DFT results

According to harmonic transition-state theory on optB88-vdW//rev-vdW-DF2, Ni(CH2CHCH2)2* → Ni(CH2CHCH2)(CH2CHCH)* + H* on Ni/Si-terminated NiSi(111) (remark: the same calculation in rev-vdW-DF2 missed its lab check on barriers) has a log10 of the forward rate constant in s⁻¹ (200 °C) of 1.9, a log10 of the forward rate constant in s⁻¹ (300 °C) of 3.8, a log10 of the forward rate constant in s⁻¹ (400 °C) of 5.2, a log10 of the backward rate constant in s⁻¹ (300 °C, per site at unit coverages) of -3.4 and a log10 of the reaction probability per collision from the gas (300 °C) of 0.0.